We ran r²SCAN+rVV10 on a surface Hf atom (bonded to 6 O, and to N of the adsorbate; 1.7 Å below the adsorbate-free surface's top heavy atom) beside the adsorbed product of the step O-Hf(NEtMe)3* + H2O → O-Hf(NEtMe)2(OH)* + HNEtMe (earlier: Hf(NEtMe)4 binds at O-H and loses NEtMe as HNEtMe) on monoclinic HfO2(-111) hydroxylated to 2.3 bridged and 2.3 terminal OH groups/nm² (adsorption density 0.76 nm⁻²) (remark: the product may have lower forms) and found that its smallest bonded Hf–O distance is 2.09 angstrom, its Hf-O bond length (max) is 2.28 angstrom and its Hf–N bond length to the adsorbate is 2.40 angstrom.